{"compound": "glassy Pb0.46Bi0.39W0.15O1.495", "method": "r²SCAN with HSE06's shift", "remark": "a learned potential made the glass", "calculated Tauc gap [eV]": 3.056, "refractive index at 633 nm": 2.345}
{"compound": "glassy Ta0.67Ti0.13Ge0.12Hf0.08O2.335", "method": "r²SCAN with HSE06's shift", "remark": "a learned potential made the glass", "calculated Tauc gap [eV]": 4.533, "refractive index at 633 nm": 2.127}
{"compound": "glassy La0.22Ta0.22Te0.56O2", "method": "r²SCAN with HSE06's shift", "remark": "a learned potential made the glass", "calculated Tauc gap [eV]": 3.885, "refractive index at 633 nm": 2.097}
{"compound": "glassy Ge28Se46Te26", "method": "r²SCAN with HSE06's shift", "remark": "a learned potential made the glass; this method failed a lab check: Tauc gap, between like materials", "calculated Tauc gap [eV]": 1.084}
{"compound": "glassy Al0.6Si0.22Hf0.18OxNy (N/(N+O) = 0.46)", "method": "r²SCAN with HSE06's shift", "remark": "a learned potential made the glass", "calculated Tauc gap [eV]": 3.929, "refractive index at 633 nm": 1.982}
{"compound": "glassy Si0.95Ba0.05O1.95", "method": "r²SCAN with HSE06's shift", "remark": "a learned potential made the glass", "calculated Tauc gap [eV]": 7.111, "refractive index at 633 nm": 1.502}
{"compound": "glassy Si0.82Al0.11B0.07OxNy (N/(N+O) = 0.8)", "method": "r²SCAN with HSE06's shift", "remark": "a learned potential made the glass", "calculated Tauc gap [eV]": 4.490, "refractive index at 633 nm": 1.963}
{"compound": "amorphous Al75Si25 oxide", "method": "r²SCAN with HSE06's shift", "remark": "a learned potential made the glass", "calculated Tauc gap [eV]": 5.826, "refractive index at 633 nm": 1.643}
{"compound": "glassy Zr0.44Hf0.37Ta0.19O2.095", "method": "r²SCAN with HSE06's shift", "remark": "a learned potential made the glass", "calculated Tauc gap [eV]": 4.976, "refractive index at 633 nm": 2.172}
{"compound": "glassy As28Ge36S10Te26", "method": "r²SCAN with HSE06's shift", "remark": "a learned potential made the glass; this method failed a lab check: Tauc gap, between like materials", "calculated Tauc gap [eV]": 0.475}
{"compound": "glassy Al0.38Y0.23Si0.21B0.18O1.605", "method": "r²SCAN with HSE06's shift", "remark": "a learned potential made the glass", "calculated Tauc gap [eV]": 6.289, "refractive index at 633 nm": 1.684}
{"compound": "amorphous Si79Al13P8 oxide", "method": "r²SCAN with HSE06's shift", "remark": "a learned potential made the glass", "calculated Tauc gap [eV]": 7.365, "refractive index at 633 nm": 1.492}
{"compound": "amorphous Ge44Te56", "method": "r²SCAN with HSE06's shift", "remark": "a learned potential made the glass; this method failed a lab check: Tauc gap, between like materials", "calculated Tauc gap [eV]": 0.423}
{"compound": "glassy Ta0.9Lu0.1O2.4", "method": "r²SCAN with HSE06's shift", "remark": "a learned potential made the glass", "calculated Tauc gap [eV]": 4.629, "refractive index at 633 nm": 2.109}
{"compound": "glassy Hf0.45Ta0.26Zr0.16La0.13O2.065", "method": "r²SCAN with HSE06's shift", "remark": "a learned potential made the glass", "calculated Tauc gap [eV]": 4.922, "refractive index at 633 nm": 2.120}
{"compound": "amorphous Si86Al14 oxynitride with 81% N", "method": "r²SCAN with HSE06's shift", "remark": "a learned potential made the glass", "calculated Tauc gap [eV]": 4.816, "refractive index at 633 nm": 1.952}